5-layer stack of GaSe in AbbA BccB CaaC AbbA BccB stacking, atomic planes listed from the bottom, A/B/C for anions and a/b/c for cations
functional: rev-vdW-DF2
remark: not checked against measurements
lattice constant (fixed at the lone layer's): 3.783 Å
interlayer binding energy (per interface): 15.66 meV/Å²
electrostatic potential step (vacuum above minus below): -93.8 mV
out-of-plane 2D polarization (positive upward): -0.831 pC/m

5-layer stack of BN in Ab Ca Bc Ca Ab stacking, atomic planes listed from the bottom, A/B/C for anions and a/b/c for cations
functional: LDA
remark: not checked against measurements
lattice constant (fixed at the lone layer's): 2.489 Å
electrostatic potential step (vacuum above minus below): 0.0 mV
out-of-plane 2D polarization (positive upward): 0.000 pC/m

antiparallel bilayer of HfS2 on H-MoTe2 sliding from AbA BaC to AbA CbA stacking, site order bottom to top, uppercase = anion, coherently strained layers
functional: LDA
remark: not checked against measurements
lattice constant: 3.511 Å

5-layer WS2 film in the AbA/BcB/CaC/AbA/BcB configuration, atomic planes listed from the bottom, A/B/C for anions and a/b/c for cations
functional: r²SCAN+rVV10
lattice constant (fixed at the lone layer's): 3.173 Å
electrostatic potential step (vacuum above minus below): -217.7 mV
out-of-plane 2D polarization (positive upward): -1.928 pC/m